1. (100)-oriented tetragonal Na3AuO2 surface (P42/mnm, #136), 4.8 Å film: r²SCAN ionization energy 3.32 eV
2. LaCuO3 (Pbcm), (100) surface, 8.0 Å film: vdW-DF-C09 ionization energy 5.02 eV
3. Cd2Hg2STe3 (Cm), (010) surface, 6.7 Å film: HSE ionization energy 5.69 eV
4. (110)-oriented tetragonal MgZrN2 surface (I41/amd, #141), 7.9 Å film: GGA-PBEsol ionization energy 3.77 eV
5. (101)-oriented tetragonal rubidium calcium trichloride surface (P4/mbm, #127), 4.4 Å film: HSE ionization energy 7.82 eV
6. (11-20)-oriented hexagonal La2LuScO6 surface (P-6m2, #187), 5.6 Å film: HISS ionization energy 5.66 eV
7. (010)-oriented monoclinic CdSbO2Cl surface (P21/m, #11), 12.0 Å film: GGA-PBEsol ionization energy 5.98 eV
8. (010)-oriented orthorhombic Cd3Se2Te surface (Imm2, #44), 13.2 Å film: DFT-LDA ionization energy 5.48 eV
9. ZrSnS4 (P21/m), sheet, 2 layers: r2SCAN+rVV10 ionization energy 6.94 eV
10. (010)-oriented triclinic InSb2Se surface (P-1, #2), 7.0 Å film: MS-PBEl ionization energy 4.67 eV
11. (001)-oriented cubic YGaF6 surface (Fm-3m, #225), 16.2 Å film: GGA-PBEsol ionization energy 8.77 eV
12. (010)-oriented orthorhombic Hg3STe2 surface (Cmc21, #36), 11.5 Å film: TASK ionization energy 5.25 eV
13. monoclinic InGaSe3 (C2/m, #12), free-standing 2D crystal, 1 layer: r²SCAN ionization energy 6.48 eV
14. SbSeCl, N substituting for Se in a sheet, 1 in 10: HSE (remark: doubtful) ionization energy 6.47 eV
15. FrTlCl3, film with its surfaces parallel to the (110) planes, about 8 Å thick: GGA-PBEsol ionization energy 6.39 eV
16. Rb2HOCl (P21/m), (010) surface, 6.6 Å film: mTASK ionization energy 4.17 eV